{"compound": "GaAs3O9", "space_group": "P21/c", "system": "(110) surface", "method": "DFT-r2SCAN", "specific surface energy [J/m²]": 0.72}
{"compound": "WO3", "space_group": "R3c", "system": "(11-20) facet", "method": "DFT-r2SCAN", "specific surface energy [J/m²]": 0.95}
{"compound": "TaRh3Al2", "space_group": "P4/mmm", "system": "(001) facet", "method": "DFT-r2SCAN", "specific surface energy [J/m²]": 2.72}
{"compound": "Zr2TlB3", "space_group": "P-6m2", "system": "(0001) surface", "method": "DFT-r2SCAN", "specific surface energy [J/m²]": 0.42}